Relaxed structures from a DFT study of these cases:
- a Si vacancy with added 2 H near the interface of Si4O5N2 on Si(001)
- a Si vacancy near the interface of Si4O5N2 on Si(001)

They can include metastable forms and reference structures, such as a clean host or a free molecule. Learned potentials proposed many of the starting structures, and made any amorphous part.

A periodic cell (H8N22O54Si153, charge -1, net moment 1 μB), relaxed in r2SCAN:
237
Lattice="11.5491 0 0 0 11.5491 0 -0.5436 -0.5228 28.8671" pbc="T T T"
O 10.911 7.292 0.159
O 3.296 11.324 0.312
O 0.391 11.353 0.292
Si 10.296 11.418 0.495
Si 9.298 3.84 0.565
O 5.135 6.022 0.584
Si 4.563 7.535 0.645
Si 4.939 11.249 0.618
Si 2.193 3.556 0.65
Si 5.193 3.279 0.825
Si 9.467 7.449 1.001
Si 2.264 7.592 1.01
Si 1.84 11.353 1.115
Si 9.554 1.789 1.809
O 5.546 8.072 1.829
Si 5.461 5.237 2.031
Si 1.785 5.527 2.015
Si 9.544 9.582 1.957
Si 5.475 1.452 2.131
Si 1.829 1.828 2.229
Si 9.371 5.516 2.223
Si 5.523 9.663 2.282
Si 1.808 9.427 2.375
Si 7.57 1.721 3.257
Si 11.344 1.863 3.412
Si 7.378 5.609 3.407
Si 11.395 5.562 3.424
Si 7.604 9.655 3.386
Si 3.639 5.561 3.501
Si 11.328 9.461 3.513
Si 3.687 1.725 3.63
Si 3.678 9.568 3.737
Si 7.475 3.652 4.722
Si 7.481 7.613 4.7
Si 7.566 -0.063 4.816
Si 11.341 7.503 4.81
Si 11.347 11.453 4.787
Si 3.684 3.689 4.914
Si 11.364 3.71 4.859
Si 3.685 7.515 4.872
Si 3.627 11.449 5.052
Si 9.387 3.71 6.148
Si 9.389 7.539 6.132
Si 9.456 -0.098 6.194
Si 1.732 3.69 6.239
Si 5.629 3.68 6.215
Si 1.72 7.54 6.185
Si 5.625 7.561 6.186
Si 5.642 11.432 6.225
Si 1.652 -0.107 6.258
Si 9.38 5.633 7.531
Si 1.691 9.48 7.537
Si 9.413 9.485 7.51
Si 1.709 1.79 7.618
Si 5.61 1.776 7.595
Si 9.426 1.812 7.562
Si 1.73 5.638 7.582
Si 5.632 5.633 7.556
Si 5.598 9.487 7.557
Si 3.667 1.764 8.929
Si 7.518 1.777 8.949
Si 11.334 1.797 8.947
Si 11.317 5.619 8.899
Si 3.686 5.654 8.926
Si 3.629 9.505 8.878
Si 7.512 9.499 8.925
Si 11.329 9.489 8.893
Si 7.507 5.662 8.966
Si 11.304 7.567 10.23
Si 3.656 -0.157 10.292
Si 7.494 -0.143 10.326
Si 11.335 -0.144 10.287
Si -0.188 3.704 10.3
Si 3.676 3.695 10.266
Si 7.505 3.707 10.278
Si 3.649 7.615 10.277
Si 7.452 7.611 10.324
Si 1.723 -0.145 11.642
Si 9.422 3.649 11.623
Si 1.765 3.661 11.647
Si 5.587 3.746 11.639
Si 1.671 7.527 11.582
Si 9.416 7.61 11.627
Si 9.431 -0.163 11.681
Si 5.554 -0.142 11.693
Si 5.52 7.805 11.714
Si 9.453 5.619 12.851
Si 5.511 5.771 12.853
Si 1.641 9.443 12.931
Si 5.56 1.807 13
Si 1.734 5.602 12.963
Si 1.766 1.748 13.066
Si 9.443 1.753 13.051
Si 9.399 9.486 13.088
Si 5.445 9.687 13.298
H 2.896 9.386 13.73
Si 7.488 5.787 14.059
Si -0.233 5.423 14.25
Si 3.673 5.723 14.322
Si -0.177 1.678 14.431
Si 7.481 1.718 14.371
Si -0.193 9.403 14.39
Si 3.702 1.798 14.455
Si 7.504 9.647 14.515
Si 7.322 3.848 15.279
Si -0.127 7.345 15.53
Si 3.918 -0.231 15.626
Si 7.501 7.565 15.607
Si 3.596 3.819 15.726
H 3.656 8.799 15.652
Si -0.117 -0.263 15.812
Si -0.278 3.576 15.825
Si 7.655 -0.016 16.06
Si 3.708 7.36 16.055
Si 9.06 3.845 16.742
Si 5.622 4.41 16.799
Si 9.474 7.073 16.768
Si 1.912 0.068 16.921
H 1.883 1.573 16.965
Si 5.79 6.745 16.989
Si 1.632 6.794 16.985
Si 1.676 4.324 17.059
Si 5.589 -0.043 17.272
N 9.29 5.413 17.412
Si 9.719 -0.06 17.453
O 8.31 2.749 17.785
O 5.372 10.104 18.188
O 1.314 7.789 18.267
N 5.674 1.314 18.448
O 6.037 3.92 18.352
N 9.777 7.616 18.412
O 10.252 1.104 18.52
O 1.992 3.665 18.54
O 6.298 6.921 18.545
O 9.496 10.222 18.457
Si 6.909 2.574 18.611
Si 9.715 5.99 18.941
Si 1.871 -0.091 19.296
Si 9.404 8.923 19.413
O 11.146 5.429 19.462
O 3.417 8.643 19.529
Si 4.441 9.915 19.522
N 3.576 -0.131 19.626
Si 1.811 8.347 19.69
Si 4.558 1.288 19.794
N 1.065 1.447 19.912
Si 7.163 7.039 19.903
Si 10.889 1.299 20.013
Si 1.936 2.999 20.016
N 7.819 8.645 20.014
N 1.199 9.969 20.039
O 7.421 2.306 20.12
N 8.508 5.903 20.132
N 3.496 2.497 20.573
O 1.382 7.074 20.706
O 7.566 -0.325 20.808
Si 0.464 5.674 20.818
O 10.388 9.01 20.76
O 5.419 9.667 20.792
O 10.617 -0.02 20.903
O 10.177 2.482 20.882
O 1.335 4.259 20.965
H 6.183 6.824 20.968
Si 7.021 9.721 21.056
Si 7.062 1.164 21.235
Si -0.084 10.182 21.164
N 5.383 1.136 21.359
Si 9.033 5.62 21.732
N 10.766 5.843 22.034
H 2.912 0.5 22.097
Si 3.889 1.591 22.071
Si 9.277 2.647 22.245
O 8.644 4.13 22.226
O 8.027 1.622 22.453
O 8.118 6.665 22.575
O 7.317 9.247 22.596
O 0.552 10.364 22.663
Si 7.237 7.795 23.311
O 5.649 7.404 23.369
O 10.202 2.433 23.548
O 3.949 2.041 23.644
H 1.279 4.733 23.734
Si 10.968 6.148 23.718
O 10.8 7.735 24.067
Si 1.016 10.88 24.152
H 7.08 4.371 24.337
N 0.869 5.454 24.314
O 3.231 8.078 24.332
O 2.523 -0.079 24.373
O 9.66 5.522 24.471
O 0.066 0.543 24.633
Si 4.713 7.501 24.684
Si 3.586 1.036 24.91
Si 10.498 1.662 24.931
N 7.839 7.741 24.919
N 0.882 9.474 25.118
N 7.114 4.944 25.169
Si 8.39 6.079 25.316
Si 10.908 8.748 25.335
O 4.921 0.27 25.419
O 4.603 6.019 25.375
O 9.792 9.91 25.427
Si 2.2 8.494 25.537
O 9.213 0.919 25.587
N 5.38 8.614 25.815
O 11.002 2.782 25.973
Si 1.353 5.544 25.967
Si 7.062 8.827 26.028
N 7.275 10.55 26.017
O 3.033 1.946 26.131
Si 5.737 5.137 26.167
O 1.816 7.072 26.219
Si 8.903 11.015 26.233
O 2.481 4.465 26.395
O 2.962 9.379 26.644
Si 5.935 -0.084 26.652
O 10.883 7.91 26.715
N 5.099 3.665 26.792
N 8.87 6.152 26.944
Si 3.404 3.28 27.013
N 0.006 5.253 27.008
Si 4.455 9.098 27.166
O 6.494 1.293 27.303
Si -0.396 3.612 27.344
O 6.294 6.029 27.416
Si 10.459 6.508 27.424
O 7.454 8.379 27.547
O 9.225 11.016 27.826
Si 6.079 2.748 27.929
Si 7.626 6.794 27.947
N 5.099 10.535 27.876
O 0.724 2.826 28.193
O 4.371 7.883 28.21
O 9.889 3.592 28.317
O 7.432 3.446 28.47
H 1.202 7.316 28.522
N 3.189 2.982 28.726

A periodic cell (H8N22O54Si153), relaxed in r2SCAN:
237
Lattice="11.5491 0 0 0 11.5491 0 -0.5436 -0.5228 28.8671" pbc="T T T"
O 10.906 7.287 0.165
O 0.385 11.336 0.296
O 3.293 11.309 0.319
Si 10.291 11.411 0.494
Si 9.293 3.837 0.568
O 5.139 6.012 0.587
Si 4.561 7.522 0.647
Si 4.936 11.241 0.622
Si 2.189 3.549 0.656
Si 5.189 3.273 0.825
Si 9.46 7.437 1.003
Si 2.26 7.572 1.012
Si 1.835 11.336 1.116
Si 9.549 1.778 1.806
O 5.539 8.058 1.836
Si 5.459 5.225 2.034
Si 1.777 5.511 2.026
Si 9.537 9.569 1.955
Si 5.47 1.444 2.13
Si 1.824 1.812 2.228
Si 9.365 5.505 2.229
Si 5.518 9.649 2.283
Si 1.803 9.407 2.374
Si 7.566 1.702 3.254
Si 11.338 1.839 3.408
Si 11.385 5.537 3.435
Si 7.372 5.591 3.412
Si 7.599 9.636 3.384
Si 3.635 5.543 3.505
Si 11.322 9.437 3.509
Si 3.681 1.705 3.627
Si 3.672 9.547 3.736
Si 7.467 3.629 4.72
Si 7.475 7.595 4.699
Si 7.56 -0.083 4.811
Si 11.333 7.481 4.813
Si 11.343 11.427 4.781
Si 3.677 3.665 4.912
Si 11.353 3.674 4.865
Si 3.679 7.495 4.873
Si 3.622 11.428 5.048
Si 9.379 7.512 6.132
Si 5.622 3.649 6.212
Si 1.726 3.655 6.237
Si 9.372 3.667 6.153
Si 1.715 7.513 6.185
Si 5.62 7.537 6.184
Si 5.637 11.405 6.219
Si 9.45 11.419 6.186
Si 1.647 11.412 6.251
Si 5.626 5.603 7.546
Si 9.383 5.596 7.52
Si 1.685 9.453 7.534
Si 9.408 9.458 7.507
Si 5.599 1.744 7.593
Si 1.701 1.752 7.616
Si 9.402 1.761 7.57
Si 1.723 5.604 7.573
Si 5.592 9.462 7.553
Si 3.661 1.721 8.928
Si 11.319 1.775 8.933
Si 3.679 5.606 8.911
Si 7.51 5.595 8.943
Si 11.314 5.599 8.896
Si 3.625 9.473 8.873
Si 7.504 9.464 8.924
Si 11.323 9.47 8.89
Si 7.488 1.704 8.969
Si 3.639 7.569 10.248
Si 11.319 7.551 10.228
Si 11.302 -0.157 10.273
Si 3.675 3.65 10.258
Si 7.513 3.645 10.269
Si -0.191 3.679 10.284
Si 7.506 7.547 10.276
Si 3.631 11.349 10.301
Si 7.438 11.329 10.381
Si 1.685 -0.137 11.624
Si 5.596 3.617 11.618
Si 9.428 3.63 11.614
Si 1.76 3.654 11.628
Si 1.686 7.521 11.586
Si 5.559 7.603 11.62
Si 9.433 7.592 11.626
Si 9.408 -0.165 11.688
Si 5.463 11.255 11.79
Si 5.553 5.624 12.825
Si 9.485 5.6 12.838
Si 1.619 9.462 12.911
Si 5.557 1.704 13.031
Si 1.758 5.588 12.95
Si 1.734 1.755 13.054
Si 9.438 1.753 13.059
Si 9.389 9.486 13.075
Si 5.536 9.33 13.259
H 2.849 9.437 13.74
Si 7.524 5.756 14.039
Si -0.204 5.45 14.245
Si 3.719 5.689 14.277
Si -0.183 1.727 14.446
Si 7.481 1.711 14.391
Si 3.67 1.859 14.432
Si -0.208 9.428 14.383
Si 7.522 9.601 14.551
H 3.875 10.336 15.218
Si 7.37 3.845 15.296
Si -0.064 7.383 15.512
Si 7.608 7.525 15.594
Si 3.647 3.846 15.731
Si 3.927 7.528 15.741
Si -0.174 -0.229 15.799
Si -0.228 3.642 15.844
Si 3.758 0.077 15.933
Si 7.63 -0.013 16.074
Si 9.105 3.869 16.768
Si 5.666 4.45 16.802
Si 1.822 6.994 16.845
Si 9.564 7.092 16.778
Si 5.856 6.799 16.939
Si 1.726 0.23 17.05
H 1.616 1.725 17.058
Si 1.767 4.424 17.061
Si 5.612 0.023 17.362
N 9.322 5.443 17.415
Si 9.705 -0.027 17.481
O 8.343 2.795 17.826
O 1.466 7.912 18.171
O 5.388 10.155 18.228
O 6.068 3.982 18.36
N 9.81 7.648 18.423
O 10.273 1.131 18.535
N 5.703 1.383 18.492
O 6.304 6.999 18.51
O 9.502 10.248 18.466
O 2.026 3.762 18.554
Si 6.941 2.641 18.656
Si 9.717 6.019 18.953
Si 1.867 -0.016 19.375
Si 9.413 8.951 19.427
O 11.144 5.441 19.462
N 3.583 -0.066 19.633
O 3.449 8.699 19.59
Si 4.454 9.975 19.57
Si 1.838 8.409 19.662
Si 4.569 1.354 19.829
Si 7.155 7.087 19.89
Si 10.893 1.349 20.041
N 1.07 1.53 19.962
Si 1.953 3.079 20.035
N 7.823 8.688 20.02
N 1.206 10.018 20.047
N 8.497 5.941 20.125
O 7.428 2.372 20.166
N 3.509 2.561 20.594
O 1.359 7.133 20.633
O 7.582 -0.271 20.825
Si 0.46 5.729 20.811
O 10.394 9.046 20.77
O 5.44 9.739 20.829
O 10.637 0.018 20.916
O 10.161 2.521 20.897
H 6.158 6.864 20.937
O 1.353 4.332 20.978
Si 7.044 9.77 21.08
Si -0.077 10.212 21.181
Si 7.067 1.212 21.27
N 5.386 1.186 21.386
Si 9.028 5.664 21.732
N 10.765 5.894 22.027
H 2.906 0.56 22.102
Si 3.891 1.644 22.1
O 8.645 4.175 22.231
Si 9.275 2.691 22.27
O 8.024 1.668 22.491
O 8.108 6.71 22.559
O 7.34 9.287 22.613
O 0.562 10.38 22.672
Si 7.24 7.831 23.321
O 5.65 7.445 23.365
O 10.21 2.468 23.561
O 3.951 2.071 23.674
H 1.245 4.72 23.743
Si 10.967 6.173 23.72
O 10.807 7.756 24.076
Si 1.017 10.898 24.167
H 7.077 4.386 24.329
N 0.864 5.466 24.31
O 3.23 8.094 24.335
O 2.524 -0.06 24.374
O 9.652 5.544 24.456
O 0.061 0.56 24.632
Si 4.712 7.516 24.684
Si 3.584 1.048 24.929
Si 10.494 1.678 24.939
N 7.839 7.754 24.925
N 0.882 9.493 25.131
N 7.112 4.953 25.165
Si 8.386 6.089 25.316
Si 10.909 8.764 25.349
O 4.917 0.277 25.429
O 4.604 6.027 25.361
O 9.791 9.924 25.431
Si 2.199 8.505 25.542
O 9.207 0.931 25.585
N 5.38 8.618 25.825
O 10.999 2.791 25.984
Si 1.348 5.553 25.967
Si 7.061 8.834 26.04
N 7.272 10.556 26.025
O 3.024 1.95 26.15
Si 5.732 5.144 26.161
O 1.809 7.082 26.215
Si 8.899 11.027 26.234
O 2.476 4.474 26.398
Si 5.932 -0.081 26.661
O 10.878 7.921 26.725
O 2.961 9.383 26.653
N 5.094 3.673 26.793
N 8.868 6.156 26.942
Si 3.399 3.29 27.02
N 0.003 5.26 27.011
Si 4.453 9.098 27.174
O 6.491 1.297 27.309
Si -0.399 3.621 27.353
O 6.289 6.034 27.412
Si 10.456 6.515 27.426
O 7.453 8.381 27.558
O 9.223 11.026 27.828
Si 6.075 2.753 27.928
Si 7.622 6.792 27.946
N 5.099 10.534 27.885
O 0.718 2.83 28.201
O 4.365 7.881 28.218
O 9.887 3.601 28.328
O 7.427 3.45 28.476
H 1.197 7.293 28.525
N 3.184 2.986 28.734

A periodic cell (H8N22O54Si153), relaxed in r2SCAN:
237
Lattice="11.5491 0 0 0 11.5491 0 -0.5436 -0.5228 28.8671" pbc="T T T"
O 10.908 7.297 0.165
O 3.286 11.341 0.317
O 0.382 11.368 0.302
Si 10.287 11.429 0.499
Si 9.293 3.848 0.569
O 5.124 6.03 0.589
Si 4.554 7.543 0.649
Si 4.929 11.256 0.616
Si 2.189 3.56 0.651
Si 5.188 3.283 0.826
Si 9.462 7.456 1.002
Si 2.253 7.604 1.011
Si 1.832 11.367 1.121
Si 9.543 1.8 1.817
O 5.528 8.079 1.843
Si 5.449 5.243 2.034
Si 1.774 5.537 2.015
Si 9.532 9.592 1.957
Si 5.463 1.459 2.138
Si 1.816 1.842 2.241
Si 9.36 5.526 2.227
Si 5.509 9.673 2.283
Si 1.796 9.438 2.378
Si 7.557 1.736 3.264
Si 11.327 1.883 3.426
Si 7.365 5.623 3.409
Si 11.382 5.577 3.43
Si 7.591 9.669 3.384
Si 3.626 5.575 3.504
Si 11.314 9.479 3.515
Si 3.676 1.741 3.637
Si 3.664 9.584 3.74
Si 7.455 3.671 4.729
Si 7.464 7.629 4.699
Si 11.328 -0.08 4.795
Si 7.548 -0.049 4.817
Si 11.323 7.522 4.813
Si 3.666 3.707 4.92
Si 11.339 3.734 4.878
Si 3.668 7.53 4.873
Si 3.609 -0.084 5.057
Si 9.367 7.561 6.133
Si 5.624 -0.1 6.226
Si 9.433 -0.08 6.201
Si 1.716 3.714 6.248
Si 5.61 3.703 6.223
Si 9.353 3.739 6.17
Si 1.704 7.56 6.187
Si 5.608 7.581 6.186
Si 1.635 -0.088 6.262
Si 1.671 9.499 7.54
Si 9.387 9.502 7.516
Si 1.688 1.81 7.622
Si 5.589 1.795 7.596
Si 9.4 1.829 7.571
Si 1.708 5.665 7.589
Si 5.606 5.66 7.564
Si 9.34 5.674 7.553
Si 5.575 9.506 7.558
Si 3.649 1.79 8.929
Si 11.312 1.815 8.948
Si 11.289 5.639 8.9
Si 3.665 5.685 8.937
Si 3.609 9.527 8.882
Si 7.481 9.525 8.935
Si 11.306 9.503 8.892
Si 7.489 1.806 8.959
Si 7.458 5.72 9.001
Si 11.264 7.583 10.229
Si 3.631 -0.133 10.29
Si 7.48 -0.122 10.336
Si 11.312 -0.13 10.279
Si 3.659 3.722 10.264
Si 7.495 3.745 10.277
Si 11.343 3.723 10.298
Si 3.605 7.651 10.296
Si 7.385 7.683 10.391
Si 1.698 -0.133 11.632
Si 1.75 3.678 11.639
Si 9.409 3.67 11.623
Si 5.577 3.814 11.622
Si 1.626 7.53 11.583
Si 9.383 7.625 11.636
Si 5.528 -0.057 11.694
Si 9.418 -0.143 11.684
Si 5.413 7.879 11.815
Si 9.438 5.634 12.857
Si 5.49 5.809 12.88
Si 1.594 9.453 12.915
Si 1.752 1.759 13.046
Si 9.446 1.771 13.049
Si 5.582 1.888 12.983
Si 1.717 5.606 12.966
Si 9.378 9.501 13.081
Si 5.444 9.889 13.434
H 2.817 9.376 13.756
Si 7.477 5.808 14.067
Si -0.245 5.423 14.25
Si 3.656 5.692 14.333
Si -0.172 1.683 14.426
Si 7.493 1.736 14.372
Si 3.713 1.81 14.395
Si -0.222 9.401 14.391
Si 7.529 9.667 14.572
Si 7.324 3.863 15.279
Si 4.051 -0.257 15.503
Si -0.132 7.341 15.529
Si 7.498 7.565 15.635
H 3.657 8.739 15.627
Si 3.604 3.788 15.737
Si -0.092 -0.265 15.795
Si -0.28 3.572 15.819
Si 7.729 0.004 16.073
Si 3.708 7.319 16.075
Si 9.067 3.844 16.736
Si 5.628 4.395 16.807
Si 9.482 7.066 16.782
Si 1.983 -0.081 16.855
H 2.143 1.42 16.88
Si 5.793 6.728 17.013
Si 1.623 6.776 16.984
Si 1.675 4.301 17.052
Si 5.674 -0.088 17.265
N 9.299 5.405 17.414
Si 9.767 -0.073 17.463
O 8.317 2.73 17.756
O 5.393 10.062 18.15
O 1.315 7.763 18.268
N 5.682 1.284 18.405
O 6.043 3.889 18.351
N 9.802 7.6 18.417
O 10.267 1.102 18.517
O 2.001 3.625 18.518
O 9.528 10.203 18.45
Si 6.924 2.546 18.59
O 6.3 6.899 18.563
Si 9.732 5.974 18.949
Si 1.901 -0.142 19.274
Si 9.428 8.908 19.418
O 11.162 5.404 19.46
O 3.436 8.611 19.5
Si 4.464 9.878 19.497
N 3.604 -0.165 19.586
Si 1.829 8.312 19.69
Si 4.575 1.257 19.773
N 1.094 1.401 19.863
Si 7.181 7.021 19.915
Si 10.916 1.277 20.008
Si 1.956 2.963 19.997
N 7.841 8.627 20.005
N 1.223 9.938 20.035
O 7.445 2.264 20.088
N 8.524 5.886 20.134
N 3.514 2.461 20.549
O 1.407 7.038 20.701
O 7.59 -0.351 20.791
Si 0.48 5.641 20.82
O 10.412 8.992 20.761
O 5.441 9.643 20.763
O 10.642 -0.043 20.889
O 10.216 2.462 20.881
O 1.347 4.218 20.946
H 6.2 6.817 20.98
Si 7.041 9.698 21.051
Si 7.088 1.137 21.22
Si -0.058 10.163 21.167
N 5.406 1.111 21.33
Si 9.047 5.604 21.738
N 10.782 5.824 22.035
H 2.946 0.461 22.075
Si 3.914 1.561 22.056
Si 9.303 2.63 22.241
O 8.66 4.108 22.21
O 8.052 1.602 22.432
O 8.126 6.651 22.571
O 7.326 9.229 22.589
O 0.575 10.358 22.659
Si 7.244 7.78 23.314
O 5.654 7.397 23.369
O 10.219 2.424 23.547
O 3.969 2.02 23.623
Si 10.976 6.141 23.723
H 1.248 4.685 23.768
O 10.81 7.728 24.067
Si 1.027 10.876 24.157
H 7.081 4.362 24.345
N 0.875 5.447 24.319
O 3.236 8.074 24.333
O 2.533 -0.082 24.366
O 9.66 5.516 24.465
O 0.074 0.537 24.633
Si 4.716 7.496 24.686
Si 3.596 1.032 24.905
Si 10.507 1.656 24.936
N 7.845 7.734 24.919
N 0.886 9.47 25.118
N 7.116 4.939 25.174
Si 8.395 6.071 25.32
Si 10.912 8.743 25.337
O 4.929 0.269 25.419
O 4.605 6.014 25.377
O 9.796 9.905 25.43
Si 2.205 8.49 25.538
O 9.219 0.914 25.583
N 5.385 8.611 25.817
O 11.003 2.781 25.975
Si 1.354 5.542 25.975
Si 7.067 8.824 26.027
N 7.277 10.548 26.018
O 3.039 1.95 26.116
Si 5.738 5.134 26.171
O 1.817 7.07 26.221
Si 8.906 11.013 26.234
O 2.481 4.463 26.401
O 2.966 9.376 26.644
Si 5.94 -0.085 26.655
O 10.885 7.905 26.716
N 5.1 3.663 26.796
N 8.873 6.146 26.947
Si 3.405 3.278 27.012
N 0.007 5.25 27.017
Si 4.459 9.098 27.167
O 6.497 1.292 27.309
Si -0.398 3.61 27.348
O 6.294 6.027 27.42
Si 10.46 6.507 27.429
O 7.459 8.377 27.546
O 9.222 11.023 27.829
Si 6.079 2.747 27.932
Si 7.627 6.792 27.946
N 5.097 10.538 27.879
O 0.718 2.821 28.198
O 4.375 7.887 28.217
O 9.887 3.59 28.324
O 7.428 3.451 28.477
H 1.191 7.331 28.524
N 3.184 2.979 28.727

A periodic cell (H8N22O54Si153, charge +1, net moment 1 μB), relaxed in r2SCAN:
237
Lattice="11.5491 0 0 0 11.5491 0 -0.5436 -0.5228 28.8671" pbc="T T T"
O 10.908 7.298 0.166
O 3.287 11.344 0.336
O 0.381 11.367 0.318
Si 10.284 11.432 0.497
Si 2.189 3.558 0.646
Si 9.292 3.851 0.565
O 5.124 6.029 0.596
Si 4.558 7.544 0.649
Si 4.933 11.262 0.613
Si 5.187 3.281 0.819
Si 9.46 7.455 0.996
Si 2.255 7.603 1.009
Si 1.83 11.368 1.128
Si 9.541 1.803 1.821
O 5.53 8.082 1.844
Si 5.451 5.241 2.036
Si 1.775 5.537 2.022
Si 9.527 9.59 1.959
Si 5.468 1.464 2.145
Si 9.362 5.528 2.229
Si 1.813 1.847 2.252
Si 5.51 9.672 2.291
Si 1.794 9.43 2.386
Si 7.559 1.737 3.268
Si 11.324 1.885 3.428
Si 7.368 5.62 3.41
Si 11.382 5.575 3.429
Si 7.592 9.671 3.391
Si 3.626 5.569 3.505
Si 11.309 9.483 3.516
Si 3.677 1.741 3.637
Si 3.661 9.582 3.744
Si 7.456 3.672 4.734
Si 7.465 7.628 4.702
Si 11.327 -0.08 4.801
Si 7.549 -0.049 4.824
Si 11.325 7.521 4.815
Si 3.665 3.705 4.928
Si 11.337 3.736 4.884
Si 3.67 7.525 4.878
Si 3.611 -0.088 5.062
Si 9.368 7.562 6.133
Si 5.626 -0.099 6.23
Si 9.432 -0.078 6.206
Si 5.611 3.702 6.225
Si 9.354 3.74 6.173
Si 1.704 7.562 6.187
Si 5.609 7.581 6.188
Si 1.634 -0.086 6.264
Si 1.714 3.714 6.251
Si 1.675 9.499 7.542
Si 9.389 9.501 7.516
Si 1.689 1.811 7.624
Si 5.588 1.796 7.599
Si 9.401 1.831 7.573
Si 1.707 5.665 7.591
Si 5.602 5.659 7.565
Si 9.341 5.675 7.554
Si 5.576 9.505 7.56
Si 3.648 1.79 8.931
Si 11.311 1.815 8.947
Si 11.289 5.642 8.901
Si 3.664 5.688 8.937
Si 3.612 9.528 8.884
Si 7.483 9.525 8.934
Si 11.306 9.504 8.89
Si 7.489 1.805 8.959
Si 7.458 5.723 8.998
Si 11.266 7.585 10.228
Si 3.632 -0.132 10.291
Si 7.481 -0.123 10.332
Si 11.314 -0.13 10.276
Si 3.656 3.724 10.262
Si 7.493 3.746 10.273
Si 11.344 3.725 10.294
Si 3.605 7.65 10.296
Si 7.382 7.681 10.387
Si 1.697 -0.134 11.632
Si 1.747 3.68 11.639
Si 9.409 3.668 11.619
Si 5.576 3.817 11.619
Si 1.628 7.532 11.585
Si 9.382 7.625 11.632
Si 5.531 -0.057 11.694
Si 9.419 -0.146 11.68
Si 5.414 7.88 11.816
Si 9.438 5.634 12.85
Si 5.486 5.81 12.877
Si 1.594 9.454 12.916
Si 1.752 1.759 13.041
Si 9.448 1.768 13.041
Si 5.583 1.889 12.979
Si 1.716 5.608 12.964
Si 9.377 9.5 13.076
Si 5.442 9.887 13.43
H 2.82 9.38 13.753
Si 7.477 5.806 14.065
Si -0.247 5.422 14.249
Si 3.654 5.696 14.334
Si -0.172 1.68 14.425
Si 7.495 1.734 14.37
Si 3.712 1.813 14.392
Si -0.225 9.399 14.391
Si 7.527 9.664 14.571
Si 7.323 3.862 15.273
Si 4.048 -0.253 15.506
Si -0.132 7.339 15.528
Si 7.498 7.562 15.632
H 3.662 8.742 15.621
Si 3.604 3.789 15.734
Si -0.092 -0.267 15.792
Si -0.278 3.572 15.813
Si 7.728 0.001 16.068
Si 3.709 7.323 16.076
Si 9.066 3.842 16.737
Si 5.63 4.395 16.806
Si 9.482 7.062 16.784
Si 1.98 -0.082 16.858
H 2.134 1.419 16.863
Si 5.793 6.73 17.015
Si 1.623 6.779 16.986
Si 1.677 4.3 17.054
Si 5.675 -0.091 17.269
N 9.299 5.401 17.412
Si 9.769 -0.075 17.466
O 8.316 2.725 17.747
O 5.393 10.059 18.146
O 6.046 3.888 18.345
O 1.313 7.765 18.265
N 5.682 1.282 18.401
N 9.8 7.597 18.415
O 9.527 10.198 18.444
O 10.268 1.102 18.514
O 2.002 3.62 18.514
Si 6.925 2.543 18.589
O 6.303 6.898 18.561
Si 9.731 5.972 18.951
Si 1.901 -0.144 19.28
Si 9.428 8.905 19.418
O 11.163 5.403 19.456
O 3.436 8.608 19.493
Si 4.464 9.875 19.496
N 3.606 -0.167 19.581
Si 1.83 8.311 19.69
Si 4.575 1.255 19.773
N 1.095 1.399 19.859
Si 7.18 7.02 19.918
Si 10.916 1.276 20.008
Si 1.957 2.962 19.997
N 7.84 8.625 20.004
N 1.225 9.937 20.034
O 7.447 2.261 20.084
N 8.523 5.884 20.134
N 3.515 2.46 20.546
O 1.407 7.036 20.697
O 7.59 -0.352 20.786
Si 0.48 5.64 20.819
O 10.414 8.989 20.757
O 5.442 9.64 20.761
O 10.64 -0.047 20.883
O 10.217 2.462 20.879
O 1.347 4.217 20.941
H 6.196 6.815 20.98
Si 7.041 9.698 21.05
Si 7.09 1.135 21.219
Si -0.059 10.161 21.167
N 5.408 1.11 21.327
Si 9.047 5.603 21.74
N 10.783 5.824 22.034
H 2.949 0.46 22.074
Si 3.916 1.561 22.056
Si 9.305 2.629 22.24
O 8.66 4.107 22.21
O 8.055 1.599 22.429
O 8.126 6.65 22.572
O 7.327 9.229 22.588
O 0.574 10.357 22.659
Si 7.244 7.781 23.313
O 5.653 7.4 23.37
O 10.221 2.423 23.546
O 3.971 2.019 23.623
Si 10.977 6.142 23.722
H 1.268 4.705 23.762
O 10.806 7.729 24.066
Si 1.026 10.874 24.156
H 7.081 4.36 24.347
N 0.877 5.451 24.322
O 3.234 8.076 24.337
O 2.533 -0.083 24.366
O 9.663 5.515 24.467
O 0.074 0.535 24.634
Si 4.715 7.499 24.686
Si 3.596 1.03 24.902
Si 10.507 1.656 24.933
N 7.844 7.734 24.92
N 0.885 9.47 25.12
N 7.117 4.938 25.175
Si 8.395 6.07 25.318
Si 10.911 8.743 25.335
O 4.928 0.27 25.423
O 4.604 6.017 25.378
O 9.794 9.905 25.432
Si 2.203 8.492 25.542
O 9.219 0.917 25.585
N 5.384 8.612 25.819
O 11.004 2.78 25.975
Si 1.354 5.546 25.976
Si 7.067 8.824 26.026
N 7.278 10.548 26.023
O 3.038 1.949 26.116
Si 5.738 5.137 26.168
O 1.819 7.073 26.231
Si 8.907 11.015 26.231
O 2.479 4.466 26.408
Si 5.942 -0.083 26.654
O 10.884 7.907 26.716
O 2.963 9.379 26.651
N 5.099 3.664 26.796
N 8.871 6.145 26.948
Si 3.405 3.277 27.004
N 0.007 5.252 27.019
Si 4.458 9.1 27.165
O 6.5 1.292 27.313
Si -0.4 3.611 27.344
O 6.29 6.026 27.424
Si 10.459 6.508 27.427
O 7.457 8.378 27.548
O 9.225 11.027 27.83
Si 6.079 2.748 27.925
Si 7.624 6.792 27.941
N 5.096 10.541 27.883
O 0.712 2.821 28.202
O 4.377 7.894 28.223
O 9.886 3.59 28.324
O 7.422 3.455 28.485
H 1.188 7.334 28.525
N 3.183 2.976 28.727
